DFT results

clean rhodium (111) surface, reaction OH* → O* + H* (ligand's decomposition on a metal; following H2O → OH* + H), A = 0.99 nm² per surface cell by r2SCAN+rVV10 (remark: r2SCAN+rVV10's magnetism here may be an artefact) => activation energy Ea 1.14 eV, activation energy for the back reaction 1.34 eV
wurtzite InN (P63mc), point defect Ti_i by DD-RSH-CAM + a hydrogenic model with r2SCAN's band mass (remark: an unsure finite-size correction; a lower state may be missing; less sure for a partly filled d or f shell; this method missed its lab check) => (4+/3+) charge transition level above the VBM 0.60 eV, (4+/3+) charge transition level below the CBM 0.09 eV, (3+/2+) charge transition level above the VBM 0.63 eV, (3+/2+) charge transition level below the CBM 0.05 eV, (2+/+) charge transition level above the VBM 0.66 eV, (2+/+) charge transition level below the CBM 0.02 eV
amorphous W2C with one added Si atom, geometry-optimized from the largest cavities, site average by r2SCAN (remark: this method missed its lab check; a learned potential made the glass; the glass settled further at some sites; other atoms move most in some hops; single hops understate the barrier to diffusion) => minimum single-hop barrier 1.83 eV, solution energy at the saddle point of the lowest-barrier hop, relative to bulk Si 2.16 eV
β-Ga2O3, point defect C_O, defect charge +1, S = 1/2, O position (3 × Ga, d_avg = 1.87 Å), ~Cs point symmetry by DD-PBE0 on HSE06 geometries (remark: this charge is never the stable one) => total net spin on carbon atoms 0.61 electrons, total net spin on gallium atoms 0.12 electrons, total net spin on oxygen atoms 0.27 electrons
beta-Si3N4, point defect Rh_Si by DD-RSH-CAM (remark: less sure for a partly filled d or f shell; an unsure finite-size correction; the carriers may be the host's own; a charge may not be stable) => (4-/5-) charge transition level above the VBM 6.42 eV, (4-/5-) charge transition level below the CBM 0.47 eV
Ti2Rh (I4/mmm), single-crystalline, (110) top surface, in-plane current with I ⟂ [1-10], specularity parameter p = 0 at all surfaces by r2SCAN + a Boltzmann size-effect model (remark: not checked against measurements; its bulk resistivity comes from a calculation that missed its lab check) => electrical resistivity as a 5 nm thin film at 295 K 33.7 μΩ cm, electrical resistivity as a 10 nm thin film at 295 K 25.9 μΩ cm, electrical resistivity as a 20 nm thin film at 295 K 21.0 μΩ cm
the reaction CH3CH2I* → C2H5* + I* on Ir(111) by harmonic transition-state theory on r2SCAN+rVV10//rev-vdW-DF2 (remark: the same calculation in rev-vdW-DF2 missed its lab check on barriers; further bonds break past the saddle) => log10 kf(200 °C) in s⁻¹ 11.3, log10 kf(300 °C) in s⁻¹ 11.6, log10 kf(400 °C) in s⁻¹ 11.8, log10 of the site-normalized backward rate constant in s⁻¹ at unit coverages, 300 °C -0.8, common logarithm of the reaction probability per molecule striking the surface from the gas at 300 °C 0.0
wurtzite-structure GaN containing 12.5 at.% calcium and 12.5 at.% silicon relative to total cations, zero pressure, one Ga36Ca6Si6N48 SQS by PBEsol (remark: the same calculation in r2SCAN+rVV10 missed its lab check) => ε∞,⊥ 5.85, εzz^∞ (z ∥ c) 5.96
clean TiN(100), reaction Ru(tmm)(CO)3 → Ru(tmm)(CO)2* + CO* (Ru(tmm)(CO)3 = tricarbonyl(trimethylenemethane)ruthenium) at a full inhibitor layer of N,N-dimethylaniline (bound by PhNMe2 → C8H10N* + ½ H2; 2.2 per nm²), A = 1.78 nm² per cell by r2SCAN+rVV10 (remark: not checked against measurements; its electronic state is in doubt) => Ea from the adsorbed state 1.98 eV
dissociation of gaseous CF3CHF⁻ into CF3⁻ and CHF, parent molecule: 1,2,2,2-tetrafluoroethyl radical by ωB97M-V//ωB97X-D3(BJ) (remark: not checked against measurements) => reaction energy for dissociation at 0 K 3.56 eV
amorphous InGaZnO4 of low density (4.75 g/cm³), O atom (bonded to 1 In and 2 Ga; 2.78 Å from the defect) at interstitial H (charge -1; as H on metal; nearest metals Ga at 1.5 Å and In at 3.3 Å) by r2SCAN (remark: such values missed their lab check; a learned potential made the glass; usually not the lowest form at this charge) => ¹⁷O quadrupole coupling C_Q (eQV_zz/h) 5.26 MHz, EFG tensor asymmetry 0.60
electron-induced heterolysis ZrCl2(OH) → ZrCl2⁺ + OH⁻ in the gas phase by r2SCAN-D4//ωB97X-D3(BJ) (remark: not checked against measurements) => 0 K thermochemical threshold energy 11.18 eV
single N atom adsorbed on a suspended 2H-MoTe2 monolayer by r2SCAN+rVV10+SOC (remark: the same atoms are lower as another defect; such values missed their lab check) => (0/-) charge transition level above the VBM 0.84 eV, (0/-) charge transition level below the CBM 0.19 eV, CTL (0/-1) w.r.t. vacuum -4.10 eV
wurtzite-type AlN with boron substituted on 2.08% of the cation sites, no applied stress, one quasirandom Al47BN48 supercell, single-domain homogeneous reversal by way of the h-BN-type structure by r2SCAN (remark: the same calculation in r2SCAN+rVV10 missed its lab check; real films switch at far lower fields) => intrinsic switching field from the maximum slope of the energy path, forward 33.3 MV/cm, intrinsic coercive field for backward switching, from the steepest slope of the energy path 33.4 MV/cm
amorphous In-Ga-Zn-O (In:Ga:Zn = 1:3:6), O atom (bonded to 2 In and 2 Zn; 3.48 Å from the defect) at an O vacancy holding two H (charge 0; as two H on metals; the missing O was bonded to 1 Ga and 3 Zn; nearest metals Zn at 2.0 Å, Zn at 2.1 Å, Ga at 2.6 Å, Zn at 2.8 Å and Zn at 3.3 Å) by r2SCAN (remark: such values missed their lab check; a learned potential made the glass) => ¹⁷O quadrupole coupling C_Q (eQV_zz/h) 2.04 MHz, EFG tensor asymmetry 0.80
HfB2 (P6/mmm), dissolved Cu, rich limits set by the pure elements or spontaneous vacancies, ignoring other compounds by r2SCAN (remark: not checked against measurements; may not be converged with the cell's size; this route is in doubt) => Q_int (equilibrium, Hf-rich, from the most stable site) 9.19 eV, Q_int (equilibrium, B-rich, from the most stable site) 8.37 eV